- rhombohedral Ga3Al4N7 (space group R3m, #160): r2SCAN meta-GGA direction-averaged hole mass mh (harmonic mean) 0.689 mₑ
- monoclinic Sn3S4Se2 (space group C2/m, #12), uniaxial strain ε = -4.5% along [010]: HSE06+D3(BJ) calculated smallest valence-to-conduction band gap at the same k-point 1.818 eV, elastic strain energy 20.07 meV atom⁻¹, uniaxial tensile stress (negative in compression) -6.499 GPa
- HfPt (space group P4/nmm): HSE06 hybrid DFT heat of formation -1.01 eV per atom [measured: HfPt (phase not stated): formation enthalpy -226.7 kJ/mol (crystal structure not reported)]
- tetragonal gallium vanadate (space group I41/a, #88): DFT (PBEsol) volume 12.3 A^3/atom
- Pb2Sn2SeTe3 (space group R3m): r2SCAN meta-GGA volume 32.2 A^3/atom
- orthorhombic CsRbCaFI3 (space group Imm2, #44): WC calculated band gap 3.35 eV
- tetragonal Au4Si (space group I-42m, #121): optB88-vdW average DOS within approximately ±0.2 eV of the Fermi level 0.116 states/eV per atom
- orthorhombic Be2TeO (space group Cmmm, #65): HSE06 hybrid DFT median optical transition energy 6.720 eV